When tetragonal W$_{3}$Ta in P4/mmm is calculated with PET-OMAD-S (machine-learned potential), the elastic constant C$_{44}$ is 102.2 GPa, the polycrystalline Poisson's ratio ν (Hill average) is 0.333, the speed of sound (longitudinal, polycrystalline) is 4.597 km/s, the polycrystalline transverse sound velocity is 2.300 km/s and the Debye characteristic temperature from elastic data is 304.1 K. When rhombohedral La$_{2}$SbTe in R3m is calculated with PET-MAD-S 1.6 (machine-learned potential), the elastic constant C$_{44}$ is 31.40 GPa, the polycrystalline Poisson's ratio ν (Hill average) is 0.297, the speed of sound (longitudinal, polycrystalline) is 3.682 km/s, the polycrystalline transverse sound velocity is 1.978 km/s and the Debye characteristic temperature from elastic data is 200.9 K. When RbRhSe2 in R3m is calculated with PET-OMAD-S (machine-learned potential), the elastic constant C$_{44}$ is 26.33 GPa, the polycrystalline Poisson's ratio ν (Hill average) is 0.290, the speed of sound (longitudinal, polycrystalline) is 3.949 km/s, the polycrystalline transverse sound velocity is 2.149 km/s and the Debye characteristic temperature from elastic data is 249.5 K. When tetragonal Hf$_{3}$Rh$_{2}$Cu in P4/mmm is calculated with SevenNet-l3i5 (machine-learned potential) (remark: doubtful: it relaxed to a cell whose proportions differ from the given one's by over 8%), the elastic constant C$_{44}$ is 31.92 GPa, the polycrystalline Poisson's ratio ν (Hill average) is 0.431, the speed of sound (longitudinal, polycrystalline) is 3.850 km/s, the polycrystalline transverse sound velocity is 1.337 km/s and the Debye characteristic temperature from elastic data is 174.8 K. We ran SevenNet-0 (machine-learned potential) on tetragonal CaGa$_{3}$Al in I4mm and found that its elastic constant C$_{44}$ is 7.34 GPa, its polycrystalline Poisson's ratio ν (Hill average) is 0.417, its speed of sound (longitudinal, polycrystalline) is 3.733 km/s, its polycrystalline transverse sound velocity is 1.405 km/s and its Debye characteristic temperature from elastic data is 172.1 K. We ran PET-OMat-S (machine-learned potential) on HfZr2NbN4 in P3m1 and found that its elastic constant C$_{44}$ is 112.3 GPa, its polycrystalline Poisson's ratio ν (Hill average) is 0.266, its speed of sound (longitudinal, polycrystalline) is 6.963 km/s, its polycrystalline transverse sound velocity is 3.933 km/s and its Debye characteristic temperature from elastic data is 573.9 K. We ran HSE06+D3(BJ) on rhombohedral Cu$_{2}$MoBr$_{6}$ in R$\bar{3}$ and found that its elastic constant C$_{44}$ is 6.78 GPa, its maximum spin magnetic moment on a single atom is 1.671 μB and its polycrystalline Poisson's ratio ν (Hill average) is 0.314. We ran PET-OMAD-S (machine-learned potential) on GaGeSb in P-3m1 and found that its elastic constant C$_{44}$ is 22.25 GPa, its polycrystalline Poisson's ratio ν (Hill average) is 0.281, its Vickers hardness H$_{V}$ from an empirical formula is 3.812 GPa, its speed of sound (longitudinal, polycrystalline) is 3.897 km/s, its polycrystalline transverse sound velocity is 2.152 km/s and its Debye characteristic temperature from elastic data is 238.5 K. When tetragonal SrGa$_{6}$ in P4/mmm is calculated with PET-MAD-S 1.6 (machine-learned potential), the elastic constant C$_{44}$ is 19.61 GPa, the polycrystalline Poisson's ratio ν (Hill average) is 0.279, the speed of sound (longitudinal, polycrystalline) is 3.960 km/s, the polycrystalline transverse sound velocity is 2.192 km/s and the Debye characteristic temperature from elastic data is 264.4 K. When tetragonal Pd$_{4}$AuCu in P4/mmm is calculated with PET-MAD-S 1.6 (machine-learned potential), the elastic constant C$_{44}$ is 67.27 GPa, the polycrystalline Poisson's ratio ν (Hill average) is 0.372, the speed of sound (longitudinal, polycrystalline) is 4.145 km/s, the polycrystalline transverse sound velocity is 1.872 km/s and the Debye characteristic temperature from elastic data is 255.8 K. When tetragonal Fe$_{3}$InAl$_{2}$ in P4/mmm is calculated with r²SCAN (remark: doubtful), the elastic constant C$_{44}$ is 82.91 GPa, the polycrystalline Poisson's ratio ν (Hill average) is 0.242, the speed of sound (longitudinal, polycrystalline) is 5.866 km/s, the polycrystalline transverse sound velocity is 3.420 km/s and the Debye characteristic temperature from elastic data is 472.0 K. When hexagonal Mn$_{3}$SnGe$_{2}$ in P6/mmm is calculated with SevenNet-l3i5 (machine-learned potential), the elastic constant C$_{44}$ is 58.85 GPa, the polycrystalline Poisson's ratio ν (Hill average) is 0.214, the speed of sound (longitudinal, polycrystalline) is 4.653 km/s, the polycrystalline transverse sound velocity is 2.806 km/s and the Debye characteristic temperature from elastic data is 364.2 K. When cubic TiZrMoIr in F$\bar{4}$3m is calculated with GGA-PBEsol, the elastic constant C$_{44}$ is 72.98 GPa, the Drude plasma energy ħω_p averaged over directions is 5.150 eV, the product of resistivity and electron mean free path, averaged over directions is 8.006 10⁻¹⁶ Ω m², the polycrystalline Poisson's ratio ν (Hill average) is 0.316, the speed of sound (longitudinal, polycrystalline) is 5.399 km/s and the polycrystalline transverse sound velocity is 2.799 km/s. When trigonal SnHgS$_{2}$ in P$\bar{3}$m1 is calculated with PET-MAD-S 1.6 (machine-learned potential), the elastic constant C$_{44}$ is 0.53 GPa and the polycrystalline Poisson's ratio ν (Hill average) is 0.325. When ζ-Ti$_{4}$N$_{3}$ is calculated with PET-MAD-S 1.6 (machine-learned potential) (remark: doubtful: the cell is unstable against strain in DFT), the elastic constant C$_{44}$ is 99.26 GPa, the polycrystalline Poisson's ratio ν (Hill average) is 0.263, the speed of sound (longitudinal, polycrystalline) is 8.416 km/s, the polycrystalline transverse sound velocity is 4.770 km/s and the Debye characteristic temperature from elastic data is 715.7 K. When rhombohedral ordered Hg$_{0.2}$Cd$_{0.8}$S$_{0.2}$Te$_{0.8}$ in R3m is calculated with Stillinger-Weber (force field), the elastic constant C$_{44}$ is 19.04 GPa, the polycrystalline Poisson's ratio ν (Hill average) is 0.301, the speed of sound (longitudinal, polycrystalline) is 3.452 km/s, the polycrystalline transverse sound velocity is 1.842 km/s and the Debye characteristic temperature from elastic data is 193.1 K.